DFT results

surface reaction PF2_ads → PF_ads + F_ads on single-crystal Mo(110)
functional: r2SCAN+rVV10//rev-vdW-DF2
remark: not checked against measurements
reaction energy E_rxn, non-interacting separate adsorbates: -1.41 eV

the reaction C2H4* → CH2CH* + H* on Ni(111)
functional: rev-vdW-DF2
remark: not checked against measurements
reaction energy E_rxn, non-interacting separate adsorbates: 0.02 eV

WCl5* + Al* -> WCl4* + AlCl* on W (110)
functional: r2SCAN+rVV10//rev-vdW-DF2
remark: this method puts whole depositions too far uphill
reaction energy E_rxn, non-interacting separate adsorbates: -0.76 eV

β-ZrF4(100), ligand transfer F* + SiCl4 → Cl* + SiFCl3, which hands Cl to a top Zr atom (originally bonded to 6 F), 1.54 nm² cell
functional: RPBE//r2SCAN+rVV10
remark: not checked against measurements; the product has a lower form
reaction energy from the separated reactants to the separated products: 0.32 eV
E_des of the gaseous product: -0.38 eV

H atom transfer from adsorbed CH3NCCH2 to the Si-terminated CoSi2(111) surface, leaving CH2CNCH2*
functional: rev-vdW-DF2
remark: not checked against measurements
reaction energy E_rxn, non-interacting separate adsorbates: 0.98 eV

reaction Ru(acac)2(CO)2* → Ru(acac)2(CO)* + CO* on Al-terminated RuAl(100), acac: acetylacetonate
functional: optB88-vdW//rev-vdW-DF2
remark: this method puts whole depositions too far uphill
reaction energy E_rxn, non-interacting separate adsorbates: -1.14 eV

decomposition of chemisorbed or physisorbed CH2NH2 to surface-bound CH2NH and H on Al/Rh-terminated RhAl(110)
functional: optB88-vdW//rev-vdW-DF2
remark: not checked against measurements
reaction energy E_rxn, non-interacting separate adsorbates: -0.04 eV

BOC(CH3)(CHC(CH3)(O))* → acac* + B* on the Ru(0001) surface, acac: acetylacetonate
functional: RPBE//rev-vdW-DF2
remark: not checked against measurements
reaction energy E_rxn, non-interacting separate adsorbates: 0.57 eV

otherwise H-terminated 4H-SiC(000-1) with bilayer steps, reaction Si2H6(g) → SiH3* + SiH3* (dissociative adsorption) at two neighbouring atoms of a step's edge (bare Si and bare Si), 2.62 nm² cell
functional: r2SCAN+rVV10
remark: not checked against measurements; a structure isn't fully relaxed; its electronic state is in doubt
reaction energy ΔE, separated reactants → product: -2.66 eV

the reaction SiHOCH(CH3)2* → SiOCH(CH3)2* + H* on Si-terminated C54-TiSi2(111)
functional: RPBE//rev-vdW-DF2
remark: not checked against measurements
reaction energy E_rxn, non-interacting separate adsorbates: 0.26 eV

CH3CH(CH3)NC(CH2)NCH(CH3)CH3* dissociation to CH3CH(CH3)NCCH2* + CH3CH(CH3)N* on NiSi2(111)-Si
functional: optB88-vdW//rev-vdW-DF2
remark: not checked against measurements
reaction energy E_rxn, non-interacting separate adsorbates: 0.41 eV

β-Si3N4(0001) slab carrying 6.0 OH and 6.0 NH surface groups per nm², reaction O-H* + MoOF4 → O-MoOF3* + HF, 1.50 nm² cell
functional: r2SCAN+rVV10
remark: not checked against measurements; the slab has a lower form
reaction energy from the separated reactants to the separated products: -0.32 eV

CH3N(C)CH2* → CH3NC* + CH2* on Cu(111)
functional: RPBE//rev-vdW-DF2
remark: not checked against measurements
reaction energy E_rxn, non-interacting separate adsorbates: 0.05 eV

reaction Ir(acac)2* + H* → Ir(acac)* + Hacac* on Si-terminated IrSi(011) (axes b < a < c), Hacac: acetylacetone (enol), acac: acetylacetonate
functional: RPBE//rev-vdW-DF2
remark: this method puts whole depositions too far uphill
reaction energy E_rxn, non-interacting separate adsorbates: 0.09 eV

α-quartz SiO2(10-10) with 7.6 vicinal silanols per nm², reaction O-H* + SiMe3(NMe2) → O-SiMe3* + HNMe2 (first ligand exchange), 1.31 nm² cell
functional: RPBE//r2SCAN+rVV10
remark: not checked against measurements; other bonds change too
reaction energy from separated reactants to separated products: -0.24 eV
reaction energy to the adsorbed product state, referenced to the separated reactants, before desorption: -0.49 eV
product desorption energy: 0.25 eV

the reaction SiIOCH3* → SiOCH3* + I* on Si-terminated NbSi2(10-12)
functional: RPBE//rev-vdW-DF2
remark: not checked against measurements; the surface itself rearranges
reaction energy E_rxn, non-interacting separate adsorbates: -1.10 eV

amorphous Al2O3 film surface with an areal OH density of 7.2/nm², reaction OH* + triazole → C2H2N3* + H2O (triazole = 1,2,4-triazole), 1.11 nm² cell
functional: optB88-vdW//r2SCAN+rVV10
remark: not checked against measurements; one patch of a glass that a learned potential made; other bonds change too; the slab has a lower form
energy change of reaction from isolated reactants to adsorbed products: -0.47 eV
reaction energy from the separated reactants to the separated products: 0.24 eV
by-product desorption energy: 0.71 eV

elementary step AlBr* → Al* + Br* on Al/Sc-terminated Al3Sc(111)
functional: rev-vdW-DF2
remark: this method puts whole depositions too far uphill
reaction energy E_rxn, non-interacting separate adsorbates: -0.16 eV

reaction (Cp)* → CHCHCHCHCH* on Rh(111) precovered with 9.9 O per nm², 1.01 nm² cell
functional: r2SCAN+rVV10//rev-vdW-DF2
remark: not checked against measurements; the layer rearranges into a higher form than its reference, and a lower one may exist; the search may have missed a lower arrangement of the layer; the slab's lower magnetic state isn't used
reaction energy E_rxn, non-interacting separate adsorbates: 1.48 eV

reaction Al(N(CH3)2)(C2H5)2* → Al(N(CH3)2)(C2H5)* + C2H5* on Al-terminated Al3Ti(110)
functional: optB88-vdW//rev-vdW-DF2
remark: this method puts whole depositions too far uphill
reaction energy E_rxn, non-interacting separate adsorbates: -0.15 eV

reaction Ta(N(CH3)2)(NH)* + H* → Ta(NH)* + HN(CH3)2* on N-terminated ε-TaN(10-11)
functional: optB88-vdW//rev-vdW-DF2
remark: this method puts whole depositions too far uphill
reaction energy E_rxn, non-interacting separate adsorbates: 1.03 eV

amorphous HfO2 film surface with an areal OH density of 6.7/nm², reaction O-H* + PH2(tBu) → O-PH(tBu)* + H2 (PH2(tBu) = (tert-butyl)phosphine), 1.19 nm² cell
functional: ωB97M-V//r2SCAN+rVV10
remark: not checked against measurements; one patch of a glass that a learned potential made; other bonds change too
reaction energy from the separated reactants to the separated products: 0.50 eV

the reaction AlClF2* → AlClF* + F* on Al/Ni-terminated NiAl(110)
functional: RPBE//rev-vdW-DF2
remark: this method puts whole depositions too far uphill
reaction energy E_rxn, non-interacting separate adsorbates: 0.60 eV

reaction Ni(cyclo[C(CHCH3)CHCHCHCH])(EtCp)* → Ni(EtCp)* + cyclo[C(CHCH3)CHCHCHCH]* on Ni/Si-terminated NiSi(111)
functional: RPBE//rev-vdW-DF2
remark: this method puts whole depositions too far uphill
reaction energy E_rxn, non-interacting separate adsorbates: -1.63 eV